Calculated properties

amorphous InGaZnO4 of low density (5.24 g/cm³), Zn atom (bonded to 4 O; 3.06 Å from the defect) at interstitial H (charge -1; as H on metal; nearest metals Zn at 1.6 Å, Zn at 2.6 Å, Ga at 2.7 Å, Zn at 3.1 Å and In at 3.1 Å) / r²SCAN (remark: not checked against measurements; a learned potential made the glass; usually not the lowest form at this charge; without the cell's charged background, about 0.2 eV higher per unit of positive charge; with the core hole its sign may differ) / Zn 1s BE shift (initial state only) vs. mean Zn BE of the defect-free film -0.32 eV / initial-state Zn 1s core-level binding energy shift relative to the same atom in the defect-free structure -0.02 eV